1. GaRhMg3 [Cmcm]: r²SCAN g(E_F) 0.25 per eV per atom
2. Ni2Zn3In [P6/mmm]: r²SCAN g(E_F) 0.45 per eV per atom
3. Pa2GeAs3 [P-4m2]: r²SCAN g(E_F) 0.53 per eV per atom
4. LaPt5Si2 [Immm]: r²SCAN g(E_F) 0.38 per eV per atom
5. Zr2HfSc6 [C2/m]: r²SCAN g(E_F) 1.16 per eV per atom
6. Cs3AgSn2Cl9 [P-3m1]: r²SCAN+rVV10 g(E_F) 0.24 per eV per atom
7. UNi4In [F-43m]: r²SCAN g(E_F) 0.96 per eV per atom
8. In4IrS2 [C2/m]: r²SCAN+rVV10 g(E_F) 0.15 per eV per atom
9. La2Co4Ge3P [P4mm]: r²SCAN g(E_F) 0.59 per eV per atom
10. Sc4Pt2Sn [P63/mmc]: r²SCAN g(E_F) 0.39 per eV per atom
11. Fe4Sc3Si4 [Immm]: r²SCAN g(E_F) 0.62 per eV per atom
12. YRh4Ge6 [I-42m]: r²SCAN g(E_F) 0.30 per eV per atom
13. EuPd2S4O16 [C2/m]: r²SCAN g(E_F) 0.44 per eV per atom
14. SrCuF6 [R-3m]: r²SCAN g(E_F) 0.32 per eV per atom
15. Pd14CuSn [Amm2]: r²SCAN g(E_F) 1.15 per eV per atom
16. La2Cu4AgGe3 [P-4m2]: r²SCAN g(E_F) 0.32 per eV per atom